Computed values

Calculations on a neutral yttrium vacancy (site 2 of 3) in LaY<sub>3</sub>O<sub>6</sub> [P3m1] (30-atom supercell, referenced to the pure elements) with DFT-PBEsol yield a formation energy of 13.3 eV.
With HSEsol, we obtain for a (100)-oriented surface of tetragonal indium monotelluride [I4/mcm] (4.3 Å thick) an E<sub>vac</sub> − E<sub>VBM</sub> of 5.4 eV.
With DFT (LDA), we obtain for a sheet of r-BN [R3m] (1 layer) an E<sub>vac</sub> − E<sub>VBM</sub> of 6.1 eV.
Calculations on a (110)-oriented surface of Cs<sub>2</sub>NiO<sub>2</sub> [I4/mmm] (12.3 Å thick) with DFT-PBEsol yield a γ<sub>surf</sub> of 0.2 J/m².
With DFT-PBE, we obtain for a (111)-oriented surface of L12 Fe<sub>3</sub>Pt (8.6 Å thick) a net magnetization of 2.2 Bohr magnetons per atom.
With DFT-PBE, we obtain for a neutral hydrogen interstitial in sodium hydride [I4/mmm] (32-atom supercell at +1% (001) epitaxial strain) a total magnetization of the cell of 1 μB and a max. atomic spin moment m<sub>s</sub> of 0.062 μB.
Calculations on an atomically thin sheet of CdBrI [P3m1] (4-layer-thick film) with PBE+D3(BJ) yield a cleaving energy of 0.2 J/m².
With DFT (r2SCAN), we obtain for the (010) surface of NbVO5 [Cm] (9.2 Å film) a theoretical energy band gap of 2.1 eV.